Within DFT (PBE), MnCoPtPd (space group Pmm2) (-1.5% strain along the [100] axis, no transverse cell relaxation) is found to have a DOS near EF (about ±0.4 eV) of 1.033 states/eV per atom, a maximum local spin moment of 3.573 μB, a strain energy of 3.379 meV per atom and a σ (uniaxial, tension positive) of -4.969 GPa.
YAgZnP2 (space group P3m1) was studied in DFT-LDA (remark: doubtful: the gap is so narrow that the bands may be inverted), where its CBM effective mass equals 0.33 m_0.
Within LAK, a 2D form of Sb6SSe4Te4 is found to have a theoretical bandgap of 0.98 eV.
CdHg3Zn2Se6 (space group P3m1) was studied in SevenNet-l3i5 (machine-learned potential), where its lowest zone-center optical phonon frequency (negative if imaginary) equals 17.43 cm^-1.
Within DFT (PBE), TiSn3S8 (space group R-3m) is found to have a theoretical bandgap of 0.53 eV.
Al5P2As3 (space group I-4m2) (+1% uniaxial strain parallel to [100]) was studied in HSE06 hybrid DFT, where its theoretical lowest direct band-gap energy E_dir equals 2.227 eV.
CdSnO2 (space group P4mm) was studied in rev-vdW-DF2, where its a equals 3.974 angstrom, its lattice constant c equals 4.410 angstrom, its crystallographic density Dx equals 6.274 g/cm3 and its average nearest-neighbor distance ⟨dNN⟩ equals 2.224 angstrom.
Ge2Sb2Se2Te3 (space group Cm) (-1.2% biaxial strain in the (001) plane) was studied in DFT (PBEsol), where its strain energy equals 2.991 meV per atom and its average in-plane stress (tensile positive) equals -1.368 GPa.
Within r2SCAN meta-GGA, RuPd (space group R-3m) is found to have a crystallographic density Dx of 12.14 g/cm3, an average nearest-neighbor distance ⟨dNN⟩ of 2.706 angstrom, an a of 2.706 angstrom, a lattice constant c of 13.43 angstrom and a closest interatomic contact involving ruthenium of 2.706 angstrom.
Ta2W2Mo (space group Fmm2) (-0.8% uniaxial strain parallel to [001]) was studied in rev-vdW-DF2, where its V/N equals 16.5 Å³/atom.
Within SevenNet-0 (machine-learned potential), La6MgInC2 (space group P4/mmm) is found to have a G_VRH of 19.34 GPa, a modulus of elasticity (Hill average) of 52.02 GPa, a C11 of 90.64 GPa, a C12 of 38.71 GPa, a C13 of 38.58 GPa and a C33 of 91.13 GPa.
Within PBE+D3(BJ), AlB2As3 (space group P-3m1) (external pressure of 4.5 GPa) (remark: doubtful: the k-mesh, or the interpolation on it, may be too coarse) is found to have a V/N of 15.0 Å³/atom.
CuInIr4O8 (space group F-43m) (+2.4% uniaxial strain along [110]) was studied in DFT-LDA, where its DOS near EF (about ±0.4 eV) equals 0.345 states/eV per atom.
Within HSE06@PBE, Ca4PBiO (space group I4mm) (lattice fixed to that of Ca4AsBiO) is found to have a theoretical bandgap of 1.96 eV.
Within TPSS, HfSn3S8 (space group C2/m) is found to have a CBM effective mass of 0.47 m_0.
Within DFT (PBEsol), GaAlNAs (space group P3m1) (-1.6% equibiaxial strain in (0001)) is found to have an a of 3.507 angstrom, a lattice constant c of 6.037 angstrom, a crystallographic density Dx of 4.793 g/cm3, an average nearest-neighbor distance ⟨dNN⟩ of 2.050 angstrom, a shortest N–X distance (X in the first shell) of 1.883 angstrom and a maximum distance from N to its first-shell neighbors of 2.096 angstrom.